Simulation summary

a freestanding (110)-oriented tetragonal ZrO₂ (P42/nmc) thin film with a thickness of 6 cation layers (hkl in the 3.6 × 3.6 × 5.2 Å cell setting, 1 H₂O/26 Å² adsorbed on each face) was studied in LDA on r²SCAN+rVV10 geometries (remark: the same calculation in r2SCAN+rVV10 missed its lab check; the bare film is only metastable; it may have no barrier to the lower form; only metastable), where its energy change from the bare film (per H2O taken up, negative if favorable) equals -2.373 eV. Within PBEsol on r²SCAN+rVV10 geometries, an unsupported 6-cation-layer Hf₀.₅Zr₀.₅O₂ (100) slab cleaved from the antipolar Pbca phase (orientation referred to a 10.0 Å × 5.2 Å × 5.1 Å cell, cation planes alternately Hf and Zr, peroxide formed by adding 2 O per 27 Å² to each face) (remark: not checked against measurements; the bare film is only metastable) is found to have an energy change from the bare film (per O added as a peroxide, taking up O2, negative if favorable) of 0.039 eV. an unsupported (101) nanosheet comprising 6 cationic layers of orthorhombic Pca21-HfO₂ (polarization along c, 1 F⁻ adsorbed on the positive surface and 1 O replaced by F on the negative surface per 36 Å² cell) was studied in r²SCAN+rVV10 (remark: not checked against measurements; the bare film is only metastable), where its energy change from the bare film (per pair of charges put on the faces, taking up HF and giving off H2O, negative if favorable) equals -4.414 eV and its change in ionisation energy from the bare film (from the bulk band edge, mean of both faces) equals 0.81 eV.